Simulation summary

Q: What does optB88-vdW//r2SCAN+rVV10 give for the reaction [C5H6O2]H* + Hf(OtBu)4 → [C5H6O2]Hf(OtBu)3* + tBuOH (Hf(OtBu)4 = tetrakis(tert-butoxo)hafnium) at a full inhibitor layer of acetylacetone (enol) (bound by Hacac → C5H7O2* + ½ H2; 2.5 per nm²), less one molecule per cell, on bare Ru(0001) (1.57 nm² cell) (remark: not checked against measurements; the separated products may be too high)?
A: The E(separated products) − E(separated reactants) is -1.14 eV.